1. orthorhombic InN4Sc2Y (#25), +2.4% biaxial strain in the (001) plane, other dimensions held: DFT-PBEsol ΔE vs. the undeformed cell 19.34 meV per atom, mean in-plane normal stress in the tension-positive convention 9.891 GPa
2. Hf5Zr2C7 (C2/m), -3% biaxial strain in the (100) plane, other dimensions held: PET-OMAD-S (machine-learned potential) ΔE vs. the undeformed cell 39.57 meV per atom, mean in-plane normal stress in the tension-positive convention -18.52 GPa
3. hexagonal Hg (quicksilver) (#191), +0.8% uniaxial strain along [0001]: DFT-PBE ΔE vs. the undeformed cell 0.114 meV per atom, σ (uniaxial, tension positive) 0.163 GPa
4. orthorhombic Si4TiZr (#22), +0.8% biaxial strain in the (001) plane: DFT (LDA) (remark: doubtful) ΔE vs. the undeformed cell 2.055 meV per atom